First-principles data

compound  symmetry  functional  electric field gradient Vzz at Y [×10²¹ V/m²]  EFG asymmetry (Y)
monoclinic K3YPu2Te6  C2/m, no. 12  r2SCAN+rVV10  0.29  0.04